Computed values

We ran r2SCAN on AlAuGa (#131) and found that its plasma frequency is 7.78 eV, its square root of the mean-square Fermi velocity is 12.3 ×10⁵ m/s, its bulk resistivity × electron mean free path is 10.6 ×10⁻¹⁶ Ω m², its minimum plasma frequency is 7.59 eV, its Drude plasma energy (maximum over directions) is 7.87 eV and its ρλ product along the best axis is 10.3 ×10⁻¹⁶ Ω m².
When Au5Cr (#65) is calculated with r2SCAN, the plasma frequency is 4.95 eV, the square root of the mean-square Fermi velocity is 8.08 ×10⁵ m/s, the bulk resistivity × electron mean free path is 17.2 ×10⁻¹⁶ Ω m², the minimum plasma frequency is 4.53 eV, the Drude plasma energy (maximum over directions) is 5.63 eV and the ρλ product along the best axis is 13.4 ×10⁻¹⁶ Ω m².
We ran r2SCAN on Zr3Co6Ga2 (Im-3m) and found that its plasma frequency is 2.03 eV, its square root of the mean-square Fermi velocity is 1.59 ×10⁵ m/s, its bulk resistivity × electron mean free path is 25.0 ×10⁻¹⁶ Ω m² and its spin polarization of the current is 77 %.
We ran r2SCAN on AlMg6Sr2 (#12) and found that its plasma frequency is 3.82 eV, its square root of the mean-square Fermi velocity is 5.81 ×10⁵ m/s, its bulk resistivity × electron mean free path is 20.9 ×10⁻¹⁶ Ω m², its minimum plasma frequency is 3.58 eV, its Drude plasma energy (maximum over directions) is 3.96 eV and its ρλ product along the best axis is 19.5 ×10⁻¹⁶ Ω m².
When Al4Au8Ca (#139) is calculated with r2SCAN, the plasma frequency is 5.42 eV, the square root of the mean-square Fermi velocity is 8.33 ×10⁵ m/s, the bulk resistivity × electron mean free path is 14.5 ×10⁻¹⁶ Ω m², the minimum plasma frequency is 5.35 eV, the Drude plasma energy (maximum over directions) is 5.57 eV and the ρλ product along the best axis is 13.6 ×10⁻¹⁶ Ω m².
When Al5LaNi2 (#71) is calculated with r2SCAN, the plasma frequency is 4.84 eV, the square root of the mean-square Fermi velocity is 6.99 ×10⁵ m/s, the bulk resistivity × electron mean free path is 15.5 ×10⁻¹⁶ Ω m², the minimum plasma frequency is 4.34 eV, the Drude plasma energy (maximum over directions) is 5.30 eV and the ρλ product along the best axis is 12.7 ×10⁻¹⁶ Ω m².
We ran r2SCAN on Al5CuRh4 (#123) and found that its plasma frequency is 4.41 eV, its square root of the mean-square Fermi velocity is 6.81 ×10⁵ m/s, its bulk resistivity × electron mean free path is 19.2 ×10⁻¹⁶ Ω m², its minimum plasma frequency is 4.32 eV, its Drude plasma energy (maximum over directions) is 4.58 eV and its ρλ product along the best axis is 16.7 ×10⁻¹⁶ Ω m².
We ran r2SCAN on AlPtTi (#194) and found that its plasma frequency is 3.12 eV, its square root of the mean-square Fermi velocity is 3.99 ×10⁵ m/s, its bulk resistivity × electron mean free path is 21.6 ×10⁻¹⁶ Ω m², its minimum plasma frequency is 3.03 eV, its Drude plasma energy (maximum over directions) is 3.30 eV and its ρλ product along the best axis is 19.3 ×10⁻¹⁶ Ω m².